When Ra2ZnN2 in I4/mmm is calculated with r²SCAN+rVV10, the total magnetic moment per atom is 0.00 μB/atom. When scheelite-type LiScF4 is calculated with r2SCAN, the bulk modulus is 101 GPa. We ran r2SCAN on Ra2FeNbO6 in Fm-3m and found that its maximum local magnetic moment is 3.96 μB, its μ_0M is 0.00 T and its E(lowest non-FM order) − E(FM) is -29 meV per magnetic atom. When SiGe:Ga (14% Ge, N_Ga = 10^19.5 cm⁻³, T_growth = 800 °C) is calculated with our DFT code (r²SCAN) (remark: an upper limit), the log10 of the compensating charge density in cm⁻³ is 12. We ran r2SCAN on Nd3Lu4Mg13 in R3m (remark: 4f moments left out) and found that its total magnetic moment per atom is 0.00 μB/atom. When TlCuI2 in I4/mcm is calculated with HSE06+D3, the heat of formation is -0.46 eV atom⁻¹. When PtIn in Pnma is calculated with r2SCAN, the heat of formation is -0.55 eV atom⁻¹. When Cs2LiLuCl6 in Fm-3m is calculated with G0W0@r²SCAN, before the exciton, the theoretical E_g (G0W0, no excitonic correction) is 8.52 eV. We ran r²SCAN+rVV10 on Th2PtSn2Ge in Imm2 (spin-restricted) and found that its heat of formation is -0.73 eV atom⁻¹. When CdBrCl in P3m1 is calculated with HSE06, the theoretical band gap is 4.20 eV. When Ba2LaRh3Si3 in Pmmn is calculated with r²SCAN+rVV10, the heat of formation is -0.86 eV atom⁻¹. When YUSi in P4/nmm is calculated with r2SCAN, the heat of formation is -0.52 eV atom⁻¹. We ran r2SCAN on Sc2(HPO3)3 in P63/m and found that its self-trapped hole level depth is 2.58 eV and its E_ST (hole) is 1.10 eV. When Tl2BeCl4 in Pnma is calculated with r2SCAN, the heat of formation is -1.44 eV atom⁻¹. We ran HSE06+D3 on CdBeSiTe4 in I-4 and found that its volume is 27.9 Å^3/atom. When WS2 with 10% MoS2, doped with 10^20.5 cm⁻³ Nb, grown at 800 °C with anion share 1 and 10^−2 bar of hydrogen, annealed at 500 °C is calculated with our DFT code (r²SCAN) (remark: hydrogen from H2 or its compound with the anion, whichever gives it the lower chemical potential), the log₁₀ of the free-hole density n_h in cm⁻³ is 20.50, the acceptor transition level relative to the VBM is 0.109 eV and the solute supersaturation Δμ is 0.0265 eV. We ran r²SCAN+D4 on ThTeO4 in Pca21 and found that its heat of formation is -2.66 eV atom⁻¹. We ran VASP (HSE06 single points, Freysoldt) on fourfold vacancy in ZrO2 at Δμ(O) = −2 eV and found that its relaxation energy of the first added electron is 1.25 eV, its optical trap energy of the first electron is 3.23 eV, its effective Hubbard U of the defect is 0.326 eV and its binding energy is 0.000 eV. When CdAl2PoTe3 in Cm is calculated with HSE06+D3, the volume is 31.1 Å^3/atom. We ran r2SCAN on Sr3MgTa2O9 in P-3c1 and found that its total magnetic moment per atom is 0.00 μB/atom. We ran r2SCAN on Nd2Ta2O7Cl2 in C2/m and found that its ρ_calc is 7.22 g/cm³ and its formation energy ΔE_cp relative to the most competing phases is -17 meV atom⁻¹. We ran r2SCAN on the (110) surface of La2PdZn in Fm-3m and found that its work function is 2.74 eV. We ran r2SCAN on Th2Ru2Pb in P4/mbm and found that its heat of formation is -0.44 eV atom⁻¹. We ran r2SCAN on a (210)-oriented surface of KRhIn3 in Pm-3m and found that its surface energy per unit area is 0.66 J m⁻².